First-principles data

LiBC2O4F2·2H2O (P21/c) by r²SCAN+rVV10 → calculated smallest direct band-gap energy Eg,dir 3.76 eV
ordered TlBr0.5Cl0.5 (P4/mmm) by hybrid DFT (HSE06) → calculated smallest direct band-gap energy Eg,dir 2.70 eV, calculated SOC-corrected band gap 2.45 eV, calculated smallest direct gap including spin–orbit coupling (SOC) 2.45 eV